First-principles data

We ran HSE on an AuPt2Hf(110) slab in P4/mmm, tetragonal (7.3 Å film) (remark: doubtful: it includes the strain energy of another functional's geometry) and found that its E_surf is 1.5 J/m². We ran HSE on PtPd7Ge4Si4 in Cm, monoclinic (far pair) (remark: doubtful: it includes the strain energy of another functional's geometry) and found that its E(pair) − E(isolated defects) is -0.076 eV.